Calculations on GaNb3PtTa3 (space group R-3, No. 148) (2 + 2 superlattice) with DFT-r2SCAN yield an average volume per atom of 17 A^3/atom. Calculations on InBAl4P2Sb4 (space group Pmm2) (2 + 2 superlattice) with DFT-r2SCAN yield an average volume per atom of 25 A^3/atom. Calculations on niobium gallium carbide (space group R3m, No. 160) with DFT-r2SCAN yield an average volume per atom of 14 A^3/atom. Calculations on MgCdAt4 (space group P2221) (2 + 2 superlattice) with DFT-HSE06 yield an average volume per atom of 49 A^3/atom.